Computed values

LaAu (0 1 0) surface (Cmcm, #63), 11.4 Å slab by DFT (r2SCAN) (remark: doubtful: it includes the strain energy of another functional's geometry) -> surface energy 0.77 J/m2
YTiAl2O6 (R3, #146), Pb substitutional on Al (PbAl) (site 1 of 2), with 25% lead by DFT (r2SCAN) (remark: doubtful: the cells may differ in a second way, such as a distortion that only some of them made, so their differences needn't come from the stated change) -> calculated widest gap near the Fermi level 2.140 eV, calculated gap between filled and empty levels 0.473 eV
AuFeTe2 (10-10) surface (P-3m1, #164), 14.3 Å slab by DFT-PBEsol (remark: doubtful) -> surface energy 0.61 J/m2
B3 aluminium phosphide (1 1 0) surface, 17.4 Å slab by DFT-PBEsol -> calculated smallest direct gap 1.464 eV; vs expt.: bulk AlP (zincblende, F-43m): smallest direct gap 3.63 eV (4 K, optical)
BaSeS (0 1 0) surface (Cc, #9), 7.2 Å slab by PBE+D3(BJ) -> electron affinity 2.66 eV
ordered PbS0.6Se0.4 (C2/m, #12), neutral Pb monovacancy (VPb) (site 2 of 3), 30 atoms per supercell by DFT (r2SCAN) -> mean outward shift of the defect site's first shell of neighbours 0.106 Å, largest shift of a host atom 0.174 Å
alpha-TiNBr (Pmmn), neutral Br vacancy, 24-atom cell, from the pure elements by PBE+D3(BJ) -> defect formation energy 2.46 eV
YSc2Al2N5 (C2/m, #12), neutral H at an interstitial site (H_i), 30-atom simulation cell, with respect to the elemental phases by DFT-PBE -> defect formation energy 2.31 eV
Ga2CO (11-20) surface (P3m1, #156), 8.3 Å slab by DFT (r2SCAN) (remark: doubtful) -> density of states within about 0.2 eV of the Fermi level 0.076 states/eV per atom
VTaO4 (Cmmm, #65) by PET-OMat-S (machine-learned potential) -> volume 11.5 Å³/atom
ordered CdSe0.5S0.5 (P-4m2, #115) by PBE+D4 -> transverse speed of sound in a polycrystal 1.695 km/s, elastic Debye temperature 189.2 K
6R-calcium disilicide, Al substitutional on Si (AlSi) (site 1 of 2), with 25% aluminum by DFT-PBEsol -> lattice constant a 3.992 Å, lattice constant c 29.41 Å, mean distance from the doped site to its 3 nearest neighbours 2.362 Å, change in volume per atom 5.732 %
nitratine (sodium nitrate), Ge substitutional on N (GeN), 1-in-6 replacement by DFT-PBEsol -> substitution energy 0.21 eV
ordered ZnS0.5Se0.5 (11-20) surface (R3m, #160), 7.8 Å slab by DFT-PBEsol -> surface energy 0.44 J/m2
CuPt-ordered Ga0.5Al0.5As, Sb substitutional on As (SbAs) (next to 1 Al and 3 Ga), 1-in-14 replacement by PET-MAD-S 1.6 (machine-learned potential) -> substitution energy 0.66 eV
InAlP2 (Pmc21), (010) surface, 20.8 Å film by DFT-PBE (remark: doubtful: it includes the strain energy of another functional's geometry) -> surface energy 0.60 J/m2
Pt2NiCuAl5 (P3m1) by DFT-PBEsol -> lattice constant a 4.043 Å, lattice constant c 10.25 Å, density 7.412 g/cm³, mean distance to the nearest neighbour 2.459 Å, shortest distance between two atoms 2.383 Å
lithium tellurite (C2/c, #15) by PBE+D3(BJ) -> mean spacing of the layers 6.498 Å
indium sesquioxide (0 0 1) surface (C2/c, #15), 7.9 Å slab by DFT (r2SCAN) -> calculated band gap 1.86 eV; vs expt.: bulk In2O3 (Ia-3): band gap 2.62 eV (single crystal, indirect forbidden transition, optical absorption)
tungsten, (110)-oriented film, approximately 11 Å thick by DFT-PBEsol -> lattice constant a 3.152 Å, lattice constant b 4.458 Å, mean distance to the nearest neighbour 2.681 Å, height between the outermost atoms 8.789 Å
Tl3AsSe3 (R3m) by PET-MAD-S 1.6 (machine-learned potential) -> energy of formation -0.39 eV/atom
WZ indium(III) arsenide (11-20) surface, 8.6 Å slab by PET-OMat-S (machine-learned potential) -> surface energy 0.39 J/m2; vs expt.: InAs (F-43m): surface energy 0.43 J/m² (single crystal, (110) face, indentation)
CdHg4Te5 (R3m), (11-20) surface, 9.2 Å film by DFT-PBEsol -> surface energy 0.19 J/m2
CoNi3Si8 (Cmmm, #65), neutral Si self-interstitial (Si_i), 24-atom simulation cell, with respect to the elemental phases by MACE-MPA-0 (machine-learned potential) -> defect formation energy 4.12 eV